monoclinic Ga2O3, defect pair of a F-on-O substitution and a Fe-on-Ga substitution, charge +1, spin 5/2, on the O site with 3 Ga at a mean 1.91 Å and the Ga site with 6 O at a mean 2.00 Å, about C1 symmetry, nucleus: Fe with 5 O at 1.93 to 2.10 Å and 1 F at 2.19 Å, part of the defect and with the most spin | r2SCAN on HSE06 geometries (remark: transition-metal guests' couplings missed their lab check; the orbital term is left out, and may be large) | isotropic ⁵⁷Fe hyperfine coupling constant A_iso: -15.6 MHz | axial component T of the ⁵⁷Fe hyperfine tensor (A∥ = a_iso + 2T): 0.18 MHz
hexagonal GaN, defect pair of an As-on-N substitution and a Fe-on-Ga substitution, charge 0, spin 5/2, about C3v symmetry, nucleus: Fe with 3 N at 1.95 Å and 1 As at 2.30 Å, part of the defect and with the most spin | hybrid DFT (HSE06) (remark: transition-metal guests' couplings missed their lab check; the orbital term is left out, and may be large) | isotropic ⁵⁷Fe hyperfine coupling constant A_iso: -13.1 MHz | axial component T of the ⁵⁷Fe hyperfine tensor (A∥ = a_iso + 2T): -0.59 MHz
bixbyite Y2O3, Fe-on-Y substitution, charge -2, spin 3/2, on the Y site with 6 O at a mean 2.28 Å, about C1 symmetry, nucleus: Fe with 3 O at 1.96 to 2.14 Å, part of the defect and with the most spin | hybrid DFT (HSE06) (remark: transition-metal guests' couplings missed their lab check; the orbital term is left out, and may be large) | isotropic ⁵⁷Fe hyperfine coupling constant A_iso: -36.5 MHz | axial component T of the ⁵⁷Fe hyperfine tensor (A∥ = a_iso + 2T): 6.57 MHz